{"formula": "Fr2LiGaF6", "sg": "P-3m1, #164", "xc": "r²SCAN", "electron effective mass [electron masses]": 0.43}
{"formula": "MgFeGe2O6", "sg": "C2/c, #15", "xc": "r2SCAN+U", "electron effective mass [electron masses]": 0.38}
{"formula": "GdTa3O9", "sg": "Pnma, #62", "xc": "r²SCAN", "electron effective mass [electron masses]": 1.40}
{"formula": "Tl2TeCl6", "sg": "Fm-3m, #225", "xc": "r2SCAN+rVV10", "electron effective mass [electron masses]": 0.54}